Simulation summary

r2SCAN on r2SCAN+rVV10 geometries gives a surface Y atom (bonded to 3 O and 3 F; 1.3 Å below the surface's top heavy atom) of bixbyite Y2O3(111) fluorinated to 3.1 bridge-bonded F atoms nm⁻² a Bader effective charge of yttrium in the ground state of 2.24 e and a net Bader charge of the core-ionized yttrium atom, core-hole charge included of 2.57 e.